Compound  Space group  System  Theory  Remark  Result
4H-SiC  P63mc  O on C's site, in its lowest form at each charge  HSE06 hybrid DFT  not checked against measurements  algebraically smallest eigenvalue of Pij, the elastic dipole tensor, in the 0 charge state (positive if the crystal expands) -8.9 eV; P2 (q = 0), elastic dipole tensor eigenvalue with P1 ≤ P2 ≤ P3 (positive for expansion) 2.8 eV; largest principal value of the elastic dipole tensor in charge state 0 (positive for lattice expansion) 16.8 eV
wurtzite AlN  P63mc  B on Al's site next to Li on Al's site, in its lowest form at each charge  HSE06 hybrid DFT  not checked against measurements  lowest diagonal component of the elastic dipole tensor in its principal axes, for charge state -2 and a Fermi level at the valence band edge (positive if it swells the crystal) -21.7 eV; middle of the three eigenvalues of the elastic dipole P, charge state q = -2, Fermi level pinned at the VBM, P > 0 for expansion -2.0 eV; P_max(q = -2, EF = E_VBM), largest eigenvalue of the elastic dipole tensor (positive = expansion) 2.1 eV
HfO2  Pca21  interstitial Fe, in the lowest form on its migration path  r2SCAN meta-GGA  the supercell may bias an open shell's anisotropy; not checked against measurements  algebraically smallest eigenvalue of Pij, the elastic dipole tensor, in the 0 charge state (positive if the crystal expands) 12.6 eV; P2 (q = 0), elastic dipole tensor eigenvalue with P1 ≤ P2 ≤ P3 (positive for expansion) 13.6 eV; largest principal value of the elastic dipole tensor in charge state 0 (positive for lattice expansion) 16.4 eV
c-Si  -  Ta at an interstitial site, energetically preferred configuration in each charge state  HSE06 hybrid DFT  -  algebraically smallest eigenvalue of Pij, the elastic dipole tensor, in the 0 charge state (positive if the crystal expands) 3.4 eV; P2 (q = 0), elastic dipole tensor eigenvalue with P1 ≤ P2 ≤ P3 (positive for expansion) 3.4 eV; largest principal value of the elastic dipole tensor in charge state 0 (positive for lattice expansion) 4.9 eV